Computed values

1. V2AlO4 in #141, substitutional iron on the vanadium site (Fe_{V}), sublattice concentration 1/8: DFT-PBE DOS within ~0.4 eV of EF 0.397 states/eV per atom, spin polarization near EF -15.64 %, total spin magnetic moment of the cell 1.25 μ_B, largest on-site spin moment 3.254 μ_B
2. AgAl5 in #10: DFT (LDA) shortest interatomic distance d_min 2.773 Å
3. CsRbCu2O4(0 1 0) in #38, film 5.1 angstroms in thickness: SevenNet-0 (machine-learned potential) surface energy σ 0.16 J m-2
4. Sn4S5Se3 in Cm: DFT-PBEsol a-axis length 12.84 Å, lattice parameter b 7.422 Å, unit-cell parameter c 7.474 Å
5. Ti3CN2 in #164: DFT (LDA) DOS within ~0.4 eV of EF 0.354 states/eV per atom
6. CuPt-ordered InGaAs2 in R3m, Sn substituting for In, 1 in 7: DFT (r2SCAN) (remark: doubtful) substitutional energy 1.17 eV
7. Ti2SnN3Br(1 1 0) in #123, film 8.6 angstroms in thickness: DFT-PBEsol work function 4.41 eV
8. Pt3NiSi4(0 1 0) in #11, film 5.3 angstroms in thickness: MACE-MPA-0 (machine-learned potential) surface energy σ 1.47 J m-2
9. α-cristobalite SiO2, neutral vacancy on the silicon sublattice (V_{Si}), Si-rich environment, 24 atoms per supercell: rSCAN (remark: doubtful: it includes the strain energy of another functional's geometry) formation enthalpy 16.71 eV
10. MoSeTe in #187: DFT-PBE (remark: doubtful: it includes the strain energy of another functional's geometry) formation energy -0.39 eV atom⁻¹
11. MoB4 in #71: revPBE DOS within ~0.2 eV of EF 0.081 states/eV per atom
12. SiC in #44, neutral vacancy on the silicon sublattice (V_{Si}), 32-atom supercell at -3% (110) epitaxial strain: WC (remark: doubtful) total spin magnetic moment of the cell 2 μ_B
13. InGaS2 in R3m: PBEsol+D3 directionally averaged hole effective mass (harmonic mean) 0.271 mₑ
14. Ta2NbSi6 in #21: PET-OMAD-S (machine-learned potential) bulk modulus K 173 GPa
15. Sn2GeSeTe2(11-20) in #156, film 6.4 angstroms in thickness: DFT (r2SCAN) calculated minimum vertical band gap 1.044 eV
16. γ-HAlO2 in #36, 2D form, 3 ML: PBE+D3(BJ) cleavage energy 1.12 J m-2
17. GeSi4 in #166, substitutional boron on the silicon site (B_{Si}) (site 2 of 4), sublattice concentration 1/24: DFT-PBE a-axis length 3.867 Å, unit-cell parameter c 47.45 Å, mean dopant-site bond length (CN = 4) 2.092 Å, relative change in volume per atom -3.030 %
18. TaMoS3Se in P3m1, Sb substituting for S (site 1 of 3), 1 in 12: r2SCAN+D3(BJ) substitutional energy 2.74 eV
19. Co2NiAl in #139, substitutional copper on the nickel site (Cu_{Ni}), sublattice concentration 1/8: DFT-PBEsol (remark: doubtful) total spin magnetic moment of the cell 20.01 μ_B
20. Hf3Zr2N5 in C2/m, Sc substituting for Zr, 1 in 6: DFT-PBE DOS within ~0.4 eV of EF 0.307 states/eV per atom
21. Mg4CdZnAs4 in #1, neutral zinc antisite on the arsenic site (Zn_{As}) (next to 1 Cd and 6 Mg), 30-atom supercell, elemental reference states: PET-OMAD-S (machine-learned potential) formation enthalpy 2.38 eV
22. PdZnAl6 in #47: DFT-PBEsol DOS within ~0.4 eV of EF 0.347 states/eV per atom
23. InGa5P3SbAs2 in Pm: GFN1-xTB (tight binding) bulk modulus K 65 GPa
24. HfTiS2Se2 in #6, 2D form, 2 ML: r2SCAN+rVV10 (remark: doubtful: the gap is so narrow that the bands may be crossed or inverted) calculated band gap 0.11 eV
25. CaPbTi2O5S in #38: DFT-PBE (remark: doubtful) directionally averaged hole effective mass (harmonic mean) 1.037 mₑ
26. ilmenite NaSbO3(11-20) in #148, film 8.0 angstroms in thickness: hybrid DFT (HSE06) CBM depth below vacuum 4.48 eV
27. Ba3Sr in #225: DFT-PBE formation energy 0.01 eV atom⁻¹
28. LaCuAl3 in #107: PET-MAD-S 1.6 (machine-learned potential) volume 19.5 Å3/atom
29. wurtzite InN in #186, substitutional cadmium on the indium site (Cd_{In}), dopant: Cd, 25%: DFT (r2SCAN) a-axis length 3.547 Å, unit-cell parameter c 5.811 Å, mean dopant-site bond length (CN = 4) 2.219 Å, relative change in volume per atom 1.221 %
30. rock-salt LaTe(0 0 1), film 19.5 angstroms in thickness: DFT-PBE average nearest-neighbor distance ⟨dNN⟩ 3.192 Å, film thickness measured between the outermost atomic centers 16.69 Å, shortest interatomic distance d_min 3.101 Å
31. Al4P3As(11-20) in #160, film 3.9 angstroms in thickness: DFT-PBE VBM depth below vacuum 5.93 eV
32. W3Ge2Si4(1 0 0) in #12, film 5.9 angstroms in thickness: DFT-PBE (remark: doubtful: it includes the strain energy of another functional's geometry) surface energy σ 2.24 J m-2